First-principles data

Q: What does r²SCAN+rVV10 give for Li2SnS3 [Cc]?
A: The formation energy is -1.05 eV/atom.

Task: estimate the r²SCAN+rVV10 result for MgCdTeS [R3m].
Answer: formation energy -0.95 eV/atom

Task: estimate the r2SCAN result for Lu2MgO4 [Cmcm].
Answer: formation energy -3.39 eV/atom

Q: What does r²SCAN+rVV10 give for Ho5Tl4 [P63/mcm]?
A: The formation energy is -0.48 eV/atom.

Task: estimate the r2SCAN result for Ga₁₁O₁₅N [P1, #1].
Answer: formation energy -1.94 eV/atom

Q: What does revTPSS give for SrPd₄Al₈ [I4/mmm, #139]?
A: The formation energy is -0.64 eV/atom.

Task: estimate the r²SCAN+rVV10 result for ZnSbO₂Cl [P2₁/c, #14] (no spin).
Answer: formation energy -1.44 eV/atom

Q: What does r²SCAN+rVV10 give for Cu₉In₁₁Se₂₀ [I4̄, #82]?
A: The formation energy is -0.50 eV/atom.

Task: estimate the r2SCAN result for NaP5 [Pnma].
Answer: formation energy -0.25 eV/atom

Q: What does r²SCAN+U give for Li₄FeSbO₆ [C2, #5]?
A: The formation energy is -2.06 eV/atom.

Task: estimate the HSE06 result for LaMoO₄ [P2₁/c, #14].
Answer: formation energy -2.65 eV/atom

Q: What does r2SCAN give for LaGaBi₂ [P6/mmm, #191]?
A: The formation energy is -0.68 eV/atom.